Calculated properties

When an O atom (bonded to 1 In, 1 Ga and 2 Zn; 3.96 Å from the defect) at interstitial H (charge +1; as a hydroxyl; nearest metals Zn at 2.3 Å, Ga at 2.4 Å, Zn at 2.8 Å, In at 3.0 Å and Ga at 3.1 Å) in InGaZnO<sub>4</sub> in the amorphous phase is calculated with r2SCAN (remark: such values missed their lab check; a learned potential made the glass; the structure isn't a minimum in HSE06; includes a lasting rearrangement of the glass), the ¹⁷O quadrupole coupling C_Q (eQV_zz/h) is -3.64 MHz and the η<sub>Q</sub> is 0.51.